Calculations on Ba2MnScTe5 (Cmc2_1) with r²SCAN+rVV10 yield a bulk modulus of 33 GPa. With DFT (r2SCAN), we obtain for Y3RhGa3Ge2 (P-62m) an interband imaginary permittivity ε″ at 0.5 eV of 13, an interband imaginary permittivity ε″ at 0.75 eV of 11, an interband imaginary permittivity ε″ at 1 eV of 8.5, an interband imaginary permittivity ε″ at 1.25 eV of 18, an interband imaginary permittivity ε″ at 1.5 eV of 23 and an interband imaginary permittivity ε″ at 2 eV of 20.